Calculated properties

According to DFT-r2SCAN, a (102)-oriented surface of CaRh$_2$P$_2$ (I4/mmm) has a work function Φ of 4.06 eV.
According to DFT-r2SCAN, the (010) surface of Zr4N (Cmce) has a work function Φ of 3.35 eV.